Computed values

Pb₂Sn₂Se₂TeS [P4/mmm, tetragonal] ((2+2) SL) was studied in DFT-PBEsol, where its ρ_calc equals 7.172 g cm⁻³, its average nearest-neighbor distance ⟨dNN⟩ equals 2.972 Å, its cell length a equals 4.301 Å, its unit-cell edge length c equals 24.27 Å, its mean interatomic distance between tellurium and its 6 nearest neighbouring atoms equals 3.083 Å and its mean interatomic distance between sulfur and its 6 nearest neighbouring atoms equals 2.996 Å.

BaSrZr2O6 [Pmma] (2 + 2 superlattice) was studied in DFT-PBE, where its ρ_calc equals 5.633 g cm⁻³, its average nearest-neighbor distance ⟨dNN⟩ equals 2.262 Å, its cell length a equals 5.948 Å, its unit cell dimension b equals 4.202 Å, its unit-cell edge length c equals 11.87 Å and its mean interatomic distance between barium and its 12 nearest neighbouring atoms equals 2.990 Å.

Within DFT-PBEsol, MoWN₂ [P3m1, trigonal] ((2+2) SL) is found to have a ρ_calc of 12.87 g cm⁻³, an average nearest-neighbor distance ⟨dNN⟩ of 2.147 Å, a cell length a of 2.835 Å, a unit-cell edge length c of 11.41 Å, a mean interatomic distance between molybdenum and its 6 nearest neighbouring atoms of 2.174 Å and a mean interatomic distance between tungsten and its 6 nearest neighbouring atoms of 2.169 Å.

SiGe [Pmma, orthorhombic] ((2+2) SL) was studied in DFT-PBE, where its ρ_calc equals 3.786 g cm⁻³, its average nearest-neighbor distance ⟨dNN⟩ equals 2.410 Å, its cell length a equals 3.964 Å, its unit cell dimension b equals 3.973 Å, its unit-cell edge length c equals 5.610 Å and its mean interatomic distance between silicon and its 4 nearest neighbouring atoms equals 2.410 Å.

Within DFT-PBE, Sc₂TaNbO₈ [Pmmm, orthorhombic] ((1+1) SL) is found to have a ρ_calc of 5.595 g cm⁻³, an average nearest-neighbor distance ⟨dNN⟩ of 2.011 Å, a cell length a of 3.136 Å, a unit cell dimension b of 6.714 Å, a unit-cell edge length c of 6.931 Å and a mean interatomic distance between tantalum and its 6 nearest neighbouring atoms of 2.012 Å.

Within DFT-PBE, IrNiCu₂ [P3m1, trigonal] is found to have a ρ_calc of 12.38 g cm⁻³, an average nearest-neighbor distance ⟨dNN⟩ of 2.559 Å, a cell length a of 2.638 Å, a unit-cell edge length c of 8.413 Å and a mean interatomic distance between iridium and its 12 nearest neighbouring atoms of 2.638 Å.

Mg₂ZnAs₂ [P4̄m2, tetragonal] was studied in DFT-PBE, where its ρ_calc equals 4.355 g cm⁻³, its average nearest-neighbor distance ⟨dNN⟩ equals 2.611 Å, its cell length a equals 3.923 Å, its unit-cell edge length c equals 6.539 Å and its mean interatomic distance between zinc and its 4 nearest neighbouring atoms equals 2.550 Å.

Within DFT-PBEsol, antiperovskite CdCNi₃ [Pm3̄m, cubic] is found to have a ρ_calc of 9.014 g cm⁻³, an average nearest-neighbor distance ⟨dNN⟩ of 2.063 Å, a cell length a of 3.811 Å and a mean interatomic distance between cadmium and its 12 nearest neighbouring atoms of 2.695 Å. When CdCNi3 (Pm-3m) is measured, a = 3.844 Å (cubic anti-perovskite).

Within DFT (LDA), ZrTiMo2N4 [Pmm2] (2 + 2 superlattice) is found to have a ρ_calc of 8.058 g cm⁻³, an average nearest-neighbor distance ⟨dNN⟩ of 2.122 Å, a cell length a of 2.915 Å, a unit cell dimension b of 5.425 Å, a unit-cell edge length c of 10.09 Å and a mean interatomic distance between titanium and its 6 nearest neighbouring atoms of 2.167 Å.

Within DFT-PBEsol, In3AlAs2P2 [Cm] (4 + 4 superlattice) is found to have a ρ_calc of 4.774 g cm⁻³, an average nearest-neighbor distance ⟨dNN⟩ of 2.490 Å, a cell length a of 13.77 Å, a unit cell dimension b of 4.158 Å, a unit-cell edge length c of 14.39 Å and a lattice angle β of the conventional cell of 100.0 °.

magnesium silicon nitride (MgSiN₂) [P3m1, trigonal] was studied in DFT-PBEsol, where its ρ_calc equals 3.071 g cm⁻³, its average nearest-neighbor distance ⟨dNN⟩ equals 1.785 Å, its cell length a equals 3.086 Å, its unit-cell edge length c equals 5.272 Å and its mean interatomic distance between magnesium and its 4 nearest neighbouring atoms equals 2.004 Å. In the lab, MgSiN2 (Pna21) shows a density of 3.12 g/cm³ (X-ray density, X-ray powder diffraction).

Within DFT-PBE, IrCoSi2 [Pmc21] is found to have a ρ_calc of 9.888 g cm⁻³, an average nearest-neighbor distance ⟨dNN⟩ of 2.310 Å, a cell length a of 3.025 Å, a unit cell dimension b of 6.214 Å, a unit-cell edge length c of 5.492 Å and a mean interatomic distance between iridium and its 10 nearest neighbouring atoms of 2.641 Å.

Pd2SnPtTe4 [P-1] (2 + 2 superlattice) was studied in DFT-PBEsol, where its ρ_calc equals 8.972 g cm⁻³, its average nearest-neighbor distance ⟨dNN⟩ equals 2.629 Å, its cell length a equals 6.889 Å, its unit cell dimension b equals 7.003 Å, its unit-cell edge length c equals 8.401 Å and its mean interatomic distance between platinum and its 6 nearest neighbouring atoms equals 2.683 Å.

Within DFT (LDA), Zn₂GeSe₂S₂ [Fmm2, orthorhombic] ((1+1) SL) is found to have a ρ_calc of 4.739 g cm⁻³, an average nearest-neighbor distance ⟨dNN⟩ of 2.285 Å, a cell length a of 7.553 Å, a unit cell dimension b of 7.771 Å, a unit-cell edge length c of 10.16 Å and a mean interatomic distance between sulfur and its 3 nearest neighbouring atoms of 2.276 Å.

NaLiTaNbO₆ [R3, rhombohedral] ((1+1) SL) was studied in DFT-r2SCAN, where its ρ_calc equals 5.865 g cm⁻³, its average nearest-neighbor distance ⟨dNN⟩ equals 1.967 Å, its cell length a equals 5.326 Å, its unit-cell edge length c equals 13.82 Å, its mean interatomic distance between lithium and its 6 nearest neighbouring atoms equals 2.202 Å and its mean interatomic distance between sodium and its 6 nearest neighbouring atoms equals 2.382 Å.

CsSnIClBr [Pmm2, orthorhombic] ((2+2) SL) was studied in DFT-r2SCAN, where its ρ_calc equals 3.917 g cm⁻³, its average nearest-neighbor distance ⟨dNN⟩ equals 3.080 Å, its cell length a equals 5.827 Å, its unit cell dimension b equals 5.982 Å, its unit-cell edge length c equals 12.01 Å and its mean interatomic distance between iodine and its 2 nearest neighbouring atoms equals 3.106 Å.